| Compound | Space group | System | Theory | Remark | Result |
|---|---|---|---|---|---|
| non-crystalline In–Ga–Zn oxide with [In]:[Ga]:[Zn] = 4:1:1 | - | O atom (bonded to 4 In; 2.79 Å from the defect) at an O vacancy (charge +2; the missing O was bonded to 2 In and 1 Ga; nearest metals In at 2.5 Å, Ga at 2.6 Å, In at 2.6 Å, In at 3.2 Å and In at 3.5 Å) | r²SCAN | not checked against measurements; a learned potential made the glass; without the cell's charged background, about 0.2 eV higher per unit of positive charge; with the core hole its sign may differ | O 1s XPS binding energy shift (initial-state approximation) referenced to the mean of all O sites in the defect-free film 0.08 eV; O 1s binding energy shift in the initial-state approximation, relative to the same atom without the defect -0.08 eV |
| TaAl3 (tantalum trialuminide) | I4/mmm | D0₂₂ lattice under equibiaxial tension in (001), out-of-plane stress relaxed | r²SCAN | not checked against measurements | ideal biaxial strength (first maximum of the true stress) 23.3 GPa; biaxial engineering strain ε_peak corresponding to the peak stress 14 %; ideal strength normalized by the biaxial modulus 0.066 |
| an N vacancy near the interface of amorphous Al2O3 on amorphous Si3N4 | - | 3.1 Å into the amorphous Si3N4 from interface 2, at a site bonded to 3 Si | HSE06 | one site in one model; not converged with the cell's size; this method missed its lab check; includes rebonding | ΔQ (+1/-1) 10.6 amu^½ Å |
| a-SiO2 terminated by OH at an areal density of 4.1 nm⁻² | - | band of the Si-O stretch of O bonded to Hf and Si (mixed with the bend of OH bonded to Hf and Si; Si-O stretch of OH bonded to Si; the lower in wavenumber of 2 such; one mode per cell) at the reacting site before the step O-H* + (O)2HfCl2* → (O)3HfCl* + HCl (earlier: HfCl4 binds at O-H and loses Cl as HCl, then the grafted group loses Cl as HCl to another O-H), in-plane cell area of 1.5 nm² | r²SCAN+rVV10 | one small patch, and a learned potential made the glass | mean length of the bonds involved in the stretch 1.604 Å; Cartesian force constant of the bonded pair projected onto the bond axis 26.7 eV/Å²; proportion of the band due to the named motion 31 % |